Calculated properties

| Formula | Space group | System | Method | Remark | Electron band mass [m_e] |
|---|---|---|---|---|---|
| O3 Sn1 Ti1 | P21/m | - | GGA-PBEsol | doubtful | 3.65 |
| LuOBr | R-3m | sheet, 1 layer | optB88-vdW | - | 0.90 |
| LiPoO2Br | P21/m | - | r2SCAN+rVV10 | - | 1.11 |
| Hf2ZrSnS8 | C2/m | sheet, 3 layers | r2SCAN+D3(BJ) | - | 0.38 |